Simulation summary

With r2SCAN meta-GGA, we obtain for the (010) surface plane of monoclinic Mo15In3Se19 [P21/m, monoclinic] a specific surface energy of 0.50 J/m2.

Calculations on rhombohedral MnCuCl3 [R-3, rhombohedral] with GGA-PBEsol yield an enthalpy of formation of -0.79 eV atom⁻¹.

Calculations on tetragonal SnMg8 [I4/mmm, tetragonal] with r2SCAN meta-GGA yield a net spin moment of 0.00 μB per atom.

With r2SCAN meta-GGA, we obtain for triclinic WSn8Pt7S8 [P1, triclinic] an enthalpy of formation of -0.54 eV atom⁻¹.